Simulation summary

According to HISS+SOC, the (110) antimony thiophosphate surface in C2221 (5.4 Å film) has a conduction band minimum below the vacuum level of 3.38 eV.

At the PBEsol level, the (001) surface of NbGaF6 in Fm-3m (4.5 Å film) shows a conduction band minimum below the vacuum level of 4.16 eV.

According to HSE06, the (100) Al2In3P3As2 surface in Imm2 (8.2 Å film) has a conduction band minimum below the vacuum level of 3.79 eV.

According to r2SCAN, the (010) double perovskite La2LiSbO6 surface (8.6 Å film) has a conduction band minimum below the vacuum level of 2.98 eV.

According to r2SCAN, a 2D sheet of Ge8SeS3Te4 (remark: doubtful) has a conduction band minimum below the vacuum level of 3.53 eV.

According to HSEsol, the (010) surface of Sc2Te3 in C2/m (12.2 Å film) has a conduction band minimum below the vacuum level of 4.12 eV.

According to MS1, the (001) VZnO3 surface in P-1 (10.0 Å film) has a conduction band minimum below the vacuum level of 4.17 eV.

At the HSE06 level, the (100) surface of LaCoN3 in P-1 (12.1 Å film) shows a conduction band minimum below the vacuum level of 1.85 eV.

According to PBEsol, the (100) surface of PbCuF4 in C2/m (11.7 Å film) has a conduction band minimum below the vacuum level of 6.05 eV.

At the HSE06 level, the (010) Cd3S2Se surface in Fdd2 (6.3 Å film) shows a conduction band minimum below the vacuum level of 3.78 eV.

According to HSE06, a (11-20) film of Ga4BP4Sb (about 8 Å thick (on the ordered crystal's own axes), with As for the outermost P) has a conduction band minimum below the vacuum level of 4.08 eV.

At the r²SCAN+D3(BJ) level, a 2D sheet of SbSeO in C2 (4 layers) shows a conduction band minimum below the vacuum level of 3.65 eV.

According to MVS, the (010) La2OS2 surface in Cmc21 (7.6 Å film) has a conduction band minimum below the vacuum level of 2.44 eV.

According to HSE06, the (001) pyrite-type zinc peroxide surface (4.9 Å film) has a conduction band minimum below the vacuum level of 2.35 eV.

At the LDA level, the (101) In2BaTe4 surface in P4/nbm (13.6 Å film) shows a conduction band minimum below the vacuum level of 4.43 eV.

At the HISS level, the (010) Li3K2Br5 surface in C2/m (8.4 Å film) shows a conduction band minimum below the vacuum level of 1.64 eV.

At the HISS level, the (001) surface of TlCdBr3 in Pnma (22.8 Å film) shows a conduction band minimum below the vacuum level of 3.22 eV.

According to rSCAN, the (11-20) wurtzite aluminum arsenide surface (18.0 Å film) has a conduction band minimum below the vacuum level of 3.76 eV. In the lab, AlAs (zincblende, F-43m) shows an electron affinity of 3.5 eV (298 K).

According to HSE06, the (010) surface of CsNa2F3 in Immm (6.9 Å film) has a conduction band minimum below the vacuum level of 0.82 eV.

At the r2SCAN level, the (010) surface of GaAl4P2Sb3 in Cm (8.3 Å film) shows a conduction band minimum below the vacuum level of 4.10 eV.

According to mTASK, the (010) AlCuSeTe surface in Cc (12.2 Å film) has a conduction band minimum below the vacuum level of 3.11 eV.

According to r²SCAN+rVV10, a sheet of Ge6SnTe8 in R-3 (1 layer) has a conduction band minimum below the vacuum level of 4.96 eV.

At the PBEsol level, the (110) GaAgOS surface in P21/c (9.2 Å film) shows a conduction band minimum below the vacuum level of 4.44 eV.

According to PBEsol, the (100) surface of Mg2C3 in Pnnm (13.2 Å film) has a conduction band minimum below the vacuum level of 3.63 eV.